First-principles data

compound; space group; theory; zero-frequency IPA birefringence from the HSE06 band structure; zero-frequency refractive index n(0) from HSE06 bands in the IPA
Cu2InAlSe2S2; P1, #1; HSE06 with independent particles, at long wavelengths; 0.038; 2.52